Computed values

With PBEsol, we obtain for BaO6SrTi2 [No. 160] a conduction-band effective mass of 0.77 m_e.
Calculations on BaBiCdF [No. 129] with r2SCAN+D3(BJ) yield a conduction-band effective mass of 0.18 m_e.
Calculations on LT-HfMo2O8 with PBEsol yield a conduction-band effective mass of 0.90 m_e.
With TASK, we obtain for NaAlSn2O6 [R3] a conduction-band effective mass of 0.35 m_e.
With HSE03, we obtain for a 2D sheet of GaInSe3 [No. 12] (thickness 1 layer) a conduction-band effective mass of 0.27 m_e.
Calculations on Mg2STe4Zn3 [No. 160] with r²SCAN yield a conduction-band effective mass of 0.16 m_e.
With PBEsol, we obtain for a 2D sheet of OTeZr [No. 129] (thickness 1 layer) a conduction-band effective mass of 1.29 m_e.
Calculations on a 2D sheet of HfSSe [No. 12] (3L) with LDA yield a conduction-band effective mass of 0.35 m_e.
With r2SCAN+D3(BJ), we obtain for a 2D sheet of GeTe6Ti [No. 12] (2L) a conduction-band effective mass of 0.13 m_e.
Calculations on Al3As5B2 [No. 44] with LDA yield a conduction-band effective mass of 0.30 m_e.
Calculations on Li2Se2SiTe [No. 36] with HSE06 yield a conduction-band effective mass of 0.54 m_e.
With LDA+U, we obtain for GeI6Mn2 [No. 162] (remark: not the ground state) a conduction-band effective mass of 1.44 m_e.